ZrTi4Mn(110) slab (C2/m), 7.8 Å film | HSE06 (remark: doubtful: the cells may differ in a second way, such as a distortion that only some of them made, so their differences needn't come from the stated change) | WF: 3.97 eV
Pd5Ag7(100) slab (C2/m), 19.3 Å film | optPBE-vdW | WF: 5.05 eV
Ga4NP2Sb (Pmm2), neutral Ga vacancy (V_Ga) (next to 4 P), 32-atom cell | PBEsol | DOS near EF (about ±0.4 eV): 0.188 states/eV per atom
KHgC2N2I (Cmcm), neutral I vacancy, 28-atom cell, from the pure elements | HSE06 (remark: doubtful: it includes the strain energy of another functional's geometry) | defect formation enthalpy ΔHf: 2.96 eV
Ga19Pb2N9P12 (P1), far pair | r2SCAN | closest separation of the Pb atom pair: 6.489 angstrom
PuRh3(111) slab (Pm-3m), 9.1 Å film | LDA | DOS near EF (about ±0.2 eV): 4.094 states/eV per atom
LaPtGe2 (Cmcm) | rev-vdW-DF2 (remark: doubtful: it includes the strain energy of another functional's geometry) | E_form: -0.89 eV atom⁻¹
Nb6Mo5Ge (C2/m), W-for-Mo substitution (W_Mo) (site 3 of 3), 1 in 10 | r2SCAN | unit cell dimension a: 7.896 angstrom | length of lattice vector b: 13.65 angstrom | lattice parameter c: 4.540 angstrom | mean dopant–neighbour distance over the 14 closest atoms: 2.976 angstrom | lattice volume change on a per-atom basis: 0.088 %
SrZn2Sn2 (P21/m) | r²SCAN+rVV10 | E_form: -0.42 eV atom⁻¹
SrPt2Si(11-20) slab (P6222), 7.2 Å film | r2SCAN | DOS near EF (about ±0.2 eV): 0.484 states/eV per atom
CuAl7 (P4/mmm), Ag-for-Cu substitution (Ag_Cu), 1 in 8 | PET-OMat-S (machine-learned potential) | substitution energy: 0.28 eV
TlO4Br(001) slab (Pnma), 7.6 Å film | HSE06 | VBM depth below vacuum: 8.46 eV
CdAl4As4S (R3m), Zn-for-Al substitution (Zn_Al) (site 3 of 4), 1 in 16 | HSE06 | calculated largest spacing between adjacent energy levels near the Fermi level: 1.910 eV | calculated gap between the highest occupied and lowest unoccupied levels: 0.000 eV
IrF4(010) slab (Fdd2), 14.3 Å film | PBEsol | VBM depth below vacuum: 7.28 eV
Sn3PtS4Se4 (P3m1), neutral Pt vacancy, 48-atom cell, from the pure elements | PBEsol (remark: doubtful: it includes the strain energy of another functional's geometry) | defect formation enthalpy ΔHf: 4.17 eV
Sc6As5Se(010) slab (C2/m), 11.5 Å film | HSE06 | WF: 3.87 eV
Ag2CuAlSe4 (I-4), neutral Se-on-Ag antisite (Se_Ag) (site 1 of 2), 32-atom cell, from the pure elements | LDA (remark: doubtful: it includes the strain energy of another functional's geometry) | defect formation enthalpy ΔHf: 0.60 eV
Cd6ZnSe3Te4 (Cm) | HSE06 | E_form: -0.67 eV atom⁻¹
Hf4MoC3N2 (R-3m), neutral Hf vacancy (V_Hf) (site 1 of 2), 30-atom cell | PBEsol | DOS near EF (about ±0.4 eV): 0.232 states/eV per atom
Ag2ZnSnS4 (I-42m), Pt-for-Sn substitution (Pt_Sn), 1 in 4 | r2SCAN | unit cell dimension a: 5.521 angstrom | lattice parameter c: 11.75 angstrom | mean dopant–neighbour distance over the 4 closest atoms: 2.299 angstrom | lattice volume change on a per-atom basis: -2.354 %
CaPd2Au4 (I4/mmm) | PBEsol | C33: 225.0 GPa | C44: 32.89 GPa | ν (Hill average): 0.365 | longitudinal sound speed in the polycrystalline material: 3.729 km s⁻¹ | vt (polycrystal): 1.720 km s⁻¹ | elastic Debye temperature θD: 220.1 K
IrSn2 (Fm-3m) | optB88-vdW | DOS near EF (about ±0.4 eV): 0.473 states/eV per atom
PdTl2BrCl5 (I4mm) | mTASK | CBM effective mass: 0.99 m_e
FeCo4Ge, (100) slab, about 15 Å thick (on the ordered crystal's own axes), with Ni for the outermost Co | HISS (remark: doubtful: the cells may be in different spin or electronic states, so their differences needn't come from the stated change) | WF: 4.17 eV